crystal & symmetry & case & functional & remark & result \\
\hline
aqueous F⁻ attack on cluster-modeled low-k organosilicate (Si(CH3)F2-OSiH3) with Si-O bond rupture & - & extra explicit waters: 3, etchant: 1 M, mechanism: associative & r2SCAN-D4/SMD//B3LYP-D4 & this method missed its lab check; the change with temperature is unreliable; rough, as its top isn't a saddle & log10 k (Eyring, per bond, k in s⁻¹, 80 °C, 1 M etchant) 1.5 \\
Zn7MgSe8 & F-43m & tantalum replacing zinc (TaZn), ordered-alloy cell, site 4b, Se coordination number 4, mean interatomic distance to these Se atoms 2.47 Å & r2SCAN with HSE06 band edges & spin-orbit coupling matters here, and is left out; less sure for a partly filled d or f shell; the host's gap may be too narrow & (2+/+) CTL above the VBM 0.93 eV; (2+/+) CTL below the CBM 1.56 eV \\
In2O3 with an amorphous structure & - & O atom (bonded to 3 In at 2.07 to 2.20 Å), defect-free, melt-quenched sample 7 & r2SCAN with semicore states & such values missed their lab check; a learned potential made the glass & electric quadrupole coupling constant C_Q of the O-17 nucleus 3.74 MHz \\
Co substituting for Al at the Σ3 (111)[1-10] symmetric tilt grain boundary in CsCl-type IrAl & - & most stable site, one solute atom per 0.62 nm² & r2SCAN meta-GGA & - & smallest Co-Ir spacing around the Co solute 2.75 Å; smallest Co-Al spacing around the Co solute 3.09 Å; Bader partial charge of the Co impurity atom 0.57 e; on-site moment of the Co solute by Hirshfeld population analysis 2.12 Bohr magnetons; Voronoi polyhedral volume of the Co solute atom 17.2 Å³ \\
gallium dangling bond back-bonded to three nitrogen atoms near the interface of SiO2 on polar GaN faces & - & 0.7 Å into the GaN from interface 1, the Ga face, (0001), of GaN against SiO2, total charge 0, reaction: among the atoms of Ga-F + H2O, a step that breaks Ga-F, Ga-O and Ga-O and forms Ga-O, Ga-O and Ga-F & RPBE & one path at one site in one model; not checked against measurements & initial-state energy relative to the isolated neutral passivated site and gas-phase H2O 0.71 eV; final-state energy relative to the isolated neutral passivated site and gas-phase H2O -0.82 eV \\
cyclo-C(CH2)CCCHCH(O) adsorption structure on Ir(100) & - & - & RPBE//rev-vdW-DF2 & the same calculation in rev-vdW-DF2 missed its lab check & formation energy w.r.t. CH4(g) + H2O(g) + H2(g) 8.94 eV \\
SiO2/4H-SiC stack with (0001) and (000-1) interfaces (model 2) & - & C atom (bonded to 1 C at 1.68 Å and 4 Si at 1.79 to 1.92 Å; 2.0 Å from the defect's centre; 1.5 Å into the 4H-SiC from the interface at the Si face (0001) of 4H-SiC) at a C dangling bond (backed by three Si, a C adatom over a second-layer C) with added H (charge +2; 0.5 Å into the amorphous SiO2 from the interface at the Si face (0001) of 4H-SiC) in a stack & HSE06 hybrid DFT & one small model of the interface; the defect has rebonded away from its first site & net charge on C from ground-state IAO population analysis -0.95 e \\
interstitial H near the interface of GeO2 on Ge(110) & - & 2.4 Å into the Ge from interface 2, bonded to 2 Ge at charge +1, bonded to 1 Ge at charge -1 & HISS & one site in one model; shallow levels aren't counted & stable charge state at the Ge VBM 1 e; stable charge state with the Fermi level at the conduction band minimum of Ge -1 e \\
reaction Ru(cymene)(tmm)* → Ru(tmm)* + cymene* on Ru(0001) precovered with 1.9 tmm per nm² & - & 1.59 nm² cell, cymene: p-cymene, tmm: trimethylenemethane & r2SCAN+rVV10//rev-vdW-DF2 & the same calculation in rev-vdW-DF2 missed its lab check on clean surfaces' barriers; DFT didn't follow the whole path; it binds differently on the clean surface; the clean surface's value is doubtful & transition-state energy relative to that on the clean surface, both referenced to the gas phase 1.61 eV \\
Ni(PF3) on the Al-terminated (10-11) surface of Ni2Al3 & - & - & rev-vdW-DF2 & - & sum of net atomic Bader charges over the adsorbate -1.96 e; adsorption-induced work function shift Δφ for a surface area of 1.21 nm² per adsorbate 0.71 eV; highest harmonic vibrational frequency of the adsorbate 811 cm⁻¹ \\
the reaction H2* → 2 H* on Al/Rh-terminated RhAl(110) precovered with 13.8 H per nm² & - & 1.01 nm² cell & harmonic transition-state theory on RPBE//rev-vdW-DF2 & getting through the layer probably has a higher barrier & log10(k_f/s⁻¹) at 200 °C 7.0; log10(k_f/s⁻¹) at 300 °C 7.5; log10(k_f/s⁻¹) at 400 °C 7.7; 300 °C reverse rate constant per site at unit coverages, log10(k/s⁻¹) 12.0; log10 of the unblocked reaction probability per gas-surface encounter at 300 °C (no blocking by the layer) -4.5 \\
interstitial H in amorphous In-Y oxide (In:Y = 5:1) & - & mean over sites & DD-PBE0 & a learned potential made the glass; not checked against measurements & (+1/-1) transition level below the conduction band minimum (only hydride configurations counted for charge -1) -0.61 eV \\
Ge(110), with one H on each top Ge atom, after adsorbing 2.2 HCl per nm² & - & 1.36 nm² cell & r2SCAN+rVV10 & a rebuilt layer, which a real surface needn't reach & avg. Bader partial charge, added Cl on 1 Ge -0.58 e; average Cl-Ge distance for added Cl with 1 bonded Ge neighbors 2.203 Å \\
amorphous Ga-Zn oxide (Ga:Zn = 5:1) & - & O atom (neighbours Ga at 1.86 Å (which has 4 O), Ga at 1.90 Å (5 O), Ga at 1.99 Å (5 O)), defect-free, quenched sample 5, 1 eV broadening, energy scale calibrated to ZnO's measured peak & LAK with a full core hole on r2SCAN geometries & not checked against measurements; a learned potential made the glass & X-ray absorption cross-section σ at O K-edge peak 1 of 4 1.18 Mb; oxygen K-edge photoabsorption cross section at peak 2 of 4 1.18 Mb; O K-edge absorption cross section at the 3rd of 4 peaks 0.56 Mb; O K-edge NEXAFS peak height (absolute cross section, 4th of 4 peaks) 0.50 Mb \\
C on O's site near the interface of amorphous SiO2 on amorphous InGaZnO4 (model 2) & - & 1.7 Å deep in a-SiO2, measured from interface 1 & HSE06 hybrid DFT & one site in one model; shallow levels aren't counted; includes a wider rearrangement of the stack; a more oxidized form may be more stable & most stable defect charge state with the Fermi energy at the amorphous InGaZnO4 valence-band edge 4 e \\
orthorhombic-phase Hf0.5Zr0.5O2 with TiN(111) top and bottom electrodes and 5.6 O atoms added per nm² & - & N atom (bonded to 3 Ti at 2.07 to 2.24 Å and 2 Hf at 2.09 to 2.23 Å; 0.0 Å from the defect's centre; 1.5 Å outside the electrode's outer plane that the polarization points towards) at an O vacancy (1.5 Å outside the electrode's outer plane that the polarization points towards) in a stack & PBEsol ΔSCF on r2SCAN geometries & atoms' shifts narrowly missed their lab check; one small model of the interface; the oxide has a head-to-head domain wall; includes a wider rearrangement of the stack; atoms move off their sites & N 1s core-electron binding energy (CEBE) from the Fermi level, with one-line calibration to experiment 397.39 eV; N 1s XPS chemical shift from the mean line of the electrode interior in the defect-free stack 0.15 eV; N 1s initial-state shift with respect to the average binding energy in the electrode interior of the defect-free stack -0.09 eV; final-state shift ΔE_final(N 1s) from the defect-free electrode-interior average 0.24 eV \\